Calculated properties

We ran r2SCAN+rVV10 on rescaled r2SCAN geometries on interstitial F in Pt [Fm-3m] (most stable site, F next to 4 Pt, F taken from HF with release of H2) (remark: not checked against measurements; run without spin, though r2SCAN would give the crystal moments) and found that its dissolution energy neglecting zero-point vibrations is 5.16 eV and its ZPE-corrected solution energy (ZPE from r2SCAN) is 5.11 eV. When F trapped at a vacancy of Al in TiAl3 [I4/mmm] (the lowest of the inequivalent Al sites, F next to 2 Ti and 2 Al, including the vacancy's formation, F taken from F2 gas, removed Al referred to the pure element) is calculated with RPBE on rescaled r2SCAN geometries (remark: not checked against measurements), the dissolution energy neglecting zero-point vibrations is -0.41 eV and the ZPE-corrected solution energy (ZPE from r2SCAN) is -0.40 eV. We ran optB86b-vdW on r2SCAN geometries on Cu on Nb's site in NbC [Fm-3m] (remark: not checked against measurements) and found that its defect formation energy of dissolved Cu, chemical potentials fixed by bulk Cu and bulk Nb is 4.50 eV. When one Cl2 molecule in organosilicate glass (SiCOH) with one methyl group to three Si (modelled as Si30C10O55H30) (at one cell's lowest site, centred 2.51 Å from the nearest atom of the undisturbed glass, closest contact Cl to H 2.92 Å) is calculated with rev-vdW-DF2 on r2SCAN+rVV10 geometries (remark: not checked against measurements; the glass is a bond-switching model), the incorporation energy E<sub>inc</sub> (free-gas reference, negative means bound) is -0.51 eV. We ran PBEsol on r2SCAN geometries on a single Li interstitial in borosilicate glass containing four B per 15 Si atoms (for q = 0, averaged over cells with only the lowest-energy site of each counted) (remark: not checked against measurements; the glass is a bond-switching model; charge or spin leaves the guest in some cells) and found that its solution energy relative to bulk Li is 0.48 eV and its solution energy relative to a free Li atom is -1.19 eV. When interstitially incorporated Mg in H-containing amorphous SiBCN (8% H) (for q = 0, averaged over cells with only the lowest-energy site of each counted) is calculated with PBEsol on r2SCAN geometries (remark: not checked against measurements; the glass is a bond-switching model; the guest binds to a flaw of the glass in some cells; this method may prefer other sites), the solution energy relative to bulk Mg is -2.90 eV and the solution energy relative to a free Mg atom is -4.62 eV. We ran r²SCAN on substitutional In on the Si site in TiSi<sub>2</sub> (titanium disilicide) [Fddd] (chemical potentials bounded by the elemental phases or spontaneous vacancy formation, competing compounds not considered) (remark: not checked against measurements) and found that its In impurity formation energy in the Ti-rich limit, referenced to bulk In is 0.97 eV and its In impurity formation energy in the Si-rich limit, referenced to bulk In is 1.76 eV. We ran r2SCAN+rVV10 on r2SCAN geometries on interstitial Ru in amorphous In<sub>2</sub>O<sub>3</sub> (q = +4, midgap Fermi level, mean over the most stable site in each supercell) (remark: not checked against measurements; a learned potential made the glass; charge or spin leaves the guest in some cells; an electronic state is unsure) and found that its solution energy relative to bulk Ru is -2.22 eV and its solution energy relative to a free Ru atom is -8.89 eV. When substitutional Ru on the Ti site in Ti<sub>2</sub>N (dititanium nitride) [P4<sub>2</sub>/mnm] (chemical potentials bounded by the elemental phases or spontaneous vacancy formation, competing compounds not considered) is calculated with RPBE on r2SCAN geometries (remark: not checked against measurements), the Ru impurity formation energy in the Ti-rich limit, referenced to bulk Ru is 1.84 eV and the Ru impurity formation energy in the N-rich limit, referenced to bulk Ru is 0.07 eV. We ran r²SCAN on an additional Zn atom in organosilicate glass (SiCOH) with a 25% fraction of CH<sub>2</sub> bridging groups (q = +1, midgap Fermi level, mean over the most stable site in each supercell) (remark: not checked against measurements; the glass is a bond-switching model) and found that its solution energy relative to bulk Zn is 2.74 eV and its solution energy relative to a free Zn atom is 1.26 eV. When interstitial Hf in amorphous Ta<sub>36</sub>Si<sub>14</sub>N<sub>50</sub> (inserted into the largest voids, then relaxed, average over sites) is calculated with RPBE on r2SCAN geometries (remark: not checked against measurements; a learned potential made the glass; the glass settled further at some sites), the solution energy relative to bulk Hf is -1.66 eV. When interstitial Ag in amorphous TiSi (inserted into the largest voids, then relaxed, average over sites) is calculated with PBEsol on r2SCAN geometries (remark: not checked against measurements; a learned potential made the glass), the solution energy relative to bulk Ag is 1.08 eV. When an interstitial Sn in fluorinated silica glass (SiOF) containing 7% F (q = +2, midgap Fermi level, mean over the most stable site in each supercell) is calculated with HSE06 on r2SCAN geometries (remark: not checked against measurements; the glass is a bond-switching model), the solution energy relative to a free Sn atom is -0.38 eV. When one Cl atom captured by the Co monovacancy in CoAl (cobalt aluminide) [Pm-3m] (Cl coordination: 8 Al + 5 Co, vacancy E<sub>f</sub> included, Cl ref.: HCl with H<sub>2</sub> evolved, Co ref.: pure element) is calculated with r²SCAN (remark: not checked against measurements; run without spin, though r2SCAN would give the crystal moments), the dissolution energy neglecting zero-point vibrations is 5.80 eV and the zero-point-corrected energy of solution ΔE<sub>sol</sub> is 5.78 eV. When interstitial Al in Ta<sub>2</sub>C (tantalum hemicarbide) [P-3m1] is calculated with RPBE on r2SCAN geometries (remark: not checked against measurements), the solution energy of Al relative to bulk Al is 5.21 eV. We ran RPBE on r2SCAN geometries on substitutional Co on the Ru site in TiRu [Pm-3m] (remark: not checked against measurements) and found that its defect formation energy of dissolved Co, chemical potentials fixed by bulk Co and bulk Ru is 0.88 eV. When an added Ru atom in a-Si:H (H content 10 at.%) (q = +1, midgap Fermi level, mean over the most stable site in each supercell) is calculated with r2SCAN+rVV10 on r2SCAN geometries (remark: not checked against measurements; a learned potential made the glass; an electronic state is unsure; charge or spin leaves the guest in some cells; the glass settled further in some cells), the solution energy relative to bulk Ru is -0.22 eV and the solution energy relative to a free Ru atom is -6.89 eV. We ran RPBE on r2SCAN geometries on a Co substitutional in Nb (niobium) [Im-3m] (remark: not checked against measurements) and found that its solution energy of Co relative to bulk Co is -0.03 eV. When substitutional Ru on the C site in Mo<sub>2</sub>C (dimolybdenum carbide) [Pbcn] (chemical potentials bounded by the elemental phases or spontaneous vacancy formation, competing compounds not considered) is calculated with PBEsol on r2SCAN geometries (remark: not checked against measurements), the Ru impurity formation energy in the Mo-rich limit, referenced to bulk Ru is 4.79 eV and the Ru impurity formation energy in the C-rich limit, referenced to bulk Ru is 5.39 eV. We ran r2SCAN on r2SCAN+rVV10 geometries on one H2O molecule in organosilicate glass (SiCOH) with CH3/Si = 2/3 (Si<sub>27</sub>C<sub>18</sub>O<sub>45</sub>H<sub>54</sub> model) (energetically preferred site in one glass model, centered 2.63 Å from the nearest atom of the unperturbed network, closest approach H–O at 2.05 Å) (remark: not checked against measurements; the glass is a bond-switching model) and found that its incorporation energy E<sub>inc</sub> (free-gas reference, negative means bound) is -0.40 eV. We ran PBEsol on r2SCAN geometries on substitutional Na on the Cu site in CuAl<sub>2</sub> (copper dialuminide) [I4/mcm] (chemical potentials bounded by the elemental phases or spontaneous vacancy formation, competing compounds not considered) (remark: not checked against measurements) and found that its Na impurity formation energy in the Cu-rich limit, referenced to bulk Na is 3.03 eV and its Na impurity formation energy in the Al-rich limit, referenced to bulk Na is 2.51 eV. When the bound vacancy–carbon pair in Ti (titanium) [P6<sub>3</sub>/mmc] (C neighboring 6 Ti, incl. vacancy formation, μ_C from CH<sub>4</sub> with H<sub>2</sub> as product) is calculated with RPBE on rescaled r2SCAN geometries (remark: not checked against measurements; a site further from the vacancy may bind it more), the dissolution energy neglecting zero-point vibrations is 1.82 eV and the ZPE-corrected solution energy (ZPE from r2SCAN) is 1.28 eV. We ran PBEsol on rescaled r2SCAN geometries on one He atom captured by the Ru monovacancy in RuAl (ruthenium aluminide) [Pm-3m] (8 Al and 6 Ru around He, counting the energy to form the vacancy, He dissolved from its own gas, removed Ru placed in a pure Ru reservoir) (remark: not checked against measurements) and found that its dissolution energy neglecting zero-point vibrations is 3.19 eV and its ZPE-corrected solution energy (ZPE from r2SCAN) is 3.28 eV. When an extra Ir atom in hydrogenated amorphous silicon carbonitride (SiCN:H) with 39% H (charge +1, Fermi level at mid-gap, mean over cells' lowest sites) is calculated with HSE06 on r2SCAN geometries (remark: not checked against measurements; the glass is a bond-switching model; the glass settled further in some cells), the solution energy relative to a free Ir atom is -4.54 eV. We ran optB86b-vdW on r2SCAN geometries on substitutional Au on the Ta site in Ta<sub>2</sub>N (ditantalum nitride) [P-31m] (chemical potentials bounded by the elemental phases or spontaneous vacancy formation, competing compounds not considered) (remark: not checked against measurements) and found that its Au impurity formation energy in the Ta-rich limit, referenced to bulk Au is 3.32 eV and its Au impurity formation energy in the N-rich limit, referenced to bulk Au is 1.78 eV. When an interstitial In atom in organosilicate glass (SiCOH) with a single methyl group per Si (q = +2, midgap Fermi level, mean over the most stable site in each supercell) is calculated with r2SCAN+rVV10 on r2SCAN geometries (remark: not checked against measurements; the glass is a bond-switching model), the solution energy relative to bulk In is 4.63 eV and the solution energy relative to a free In atom is 1.98 eV. We ran r2SCAN+rVV10 on rescaled r2SCAN geometries on interstitial P in W (tungsten) [Im-3m] (lowest-energy site, P coordinated by 6 W, P from PH<sub>3</sub> with H<sub>2</sub> released) (remark: not checked against measurements) and found that its dissolution energy neglecting zero-point vibrations is 5.75 eV and its ZPE-corrected solution energy (ZPE from r2SCAN) is 5.61 eV. When Cu interstitial in hydrogenated amorphous silicon nitride (a-SiN:H, 20 at.% H) (q = +2, midgap Fermi level, mean over the most stable site in each supercell) is calculated with DD-PBE0 on r2SCAN geometries (remark: not checked against measurements; the glass is a bond-switching model; the glass settled further in some cells; the guest binds to a flaw of the glass in some cells), the solution energy relative to a free Cu atom is 0.19 eV. We ran r2SCAN+rVV10 on r2SCAN geometries on interstitial Al in amorphous Al<sub>2</sub>SiO<sub>5</sub> (q = +3, midgap Fermi level, mean over the most stable site in each supercell) (remark: not checked against measurements; a learned potential made the glass) and found that its solution energy relative to bulk Al is -1.34 eV and its solution energy relative to a free Al atom is -5.08 eV. When an additional Sb atom in organosilicate glass (SiCOH) with a 25% fraction of CH<sub>2</sub> bridging groups (q = -1, midgap Fermi level, mean over the most stable site in each supercell) is calculated with r²SCAN (remark: not checked against measurements; the glass is a bond-switching model), the solution energy relative to bulk Sb is 3.31 eV and the solution energy relative to a free Sb atom is 0.76 eV. When interstitial Zr in amorphous Ta<sub>2</sub>N (inserted into the largest voids, then relaxed, average over sites) is calculated with RPBE on r2SCAN geometries (remark: not checked against measurements; a learned potential made the glass; the glass settled further at some sites), the solution energy relative to bulk Zr is -0.55 eV. When one H atom captured by the Mo monovacancy in AlMo<sub>3</sub> [Pm-3n] (3 Mo and 1 Al around the H atom, energy to form the vacancy counted, H<sub>2</sub> gas as the H source, removed Mo placed in a pure Mo reservoir) is calculated with r²SCAN (remark: not checked against measurements), the dissolution energy neglecting zero-point vibrations is 2.98 eV and the zero-point-corrected energy of solution ΔE<sub>sol</sub> is 3.04 eV.